Calculated properties

We ran r²SCAN+rVV10 on a neutral V_Al center in Al7Sb5Te3 in #160 (in the aluminum-rich limit) and found that its defect formation enthalpy ΔHf is 2.11 eV.

We ran DFT (r2SCAN) on EuTa7O19 in #182 and found that its formation energy from the elements is -3.13 eV per atom.

We ran r²SCAN+rVV10 on Nb2WO8 in #59 and found that its net magnetization is 0.00 μB per atom.

We ran r²SCAN+rVV10 on Na5WSbSe8 in #30 and found that its cell volume per atom is 27.1 Å^3/atom.

When PbGeO3 in R-3 is calculated with hybrid DFT (HSE06), the computed E_gap is 4.12 eV. Experiment gives PbGeO3 (phase not stated) an optical gap of 3.94 eV (powder, nanostructure, flower-like microstructures of nanorods 100-300 nm wide, optical absorption edge).

We ran DFT (r2SCAN) on Co3Ir in P2/c and found that its compression modulus is 240 GPa.

We ran DFT (PBEsol) on Li2Ti9N12 in #12 and found that its cell volume per atom is 9.9 Å^3/atom.

When a (01-18)-oriented Cu3In(BO3)2 surface in #148 is calculated with DFT (r2SCAN), the surface energy per unit area is 0.68 J/m^2.

When Cs2HfSe3 in #63 is calculated with r²SCAN+rVV10, the modulus of rigidity (G) is 10 GPa and the elastic modulus (E) is 26 GPa.

When a neutral V_O center in Ruddlesden-Popper Sr3Hf2O7 in #36 (in the oxygen-rich limit) is calculated with DFT (r2SCAN), the defect formation enthalpy ΔHf is 6.73 eV.

When Zn2ZrTiN4 in #156 is calculated with HSEsol, the net magnetization is 0.00 μB per atom.

When a (101)-oriented GaSbTe surface in #62 is calculated with DFT (r2SCAN), the surface energy per unit area is 0.36 J/m^2.

When Mg2ZnCrN4 in I-42m is calculated with r²SCAN+rVV10, the formation energy from the elements is -0.68 eV per atom.

We ran r²SCAN+rVV10 on KB2C4N in #2 and found that its formation energy from the elements is -0.44 eV per atom.

We ran r²SCAN+rVV10 on InGaS3 in #159 and found that its cell volume per atom is 22.8 Å^3/atom.

When NaTaTe2 in #157 is calculated with hybrid DFT (HSE06), the computed minimum direct band gap is 0.97 eV and the computed fundamental gap including spin–orbit effects is 0.86 eV.